## barium scandium tantalum oxide (Ba2ScTaO6) (space group Amm2), under uniaxial strain of +0.5% in the [010] direction
PBE results
strain energy Es: 0.187 meV per atom
axial stress under uniaxial loading (tensile positive): 1.015 GPa

## tetragonal Ta5Si3, (001) in-plane biaxial strain of +0.8%
PET-OMat-S (machine-learned potential) results
strain energy Es: 2.514 meV per atom
half-trace of the in-plane stress tensor (compression negative): 3.159 GPa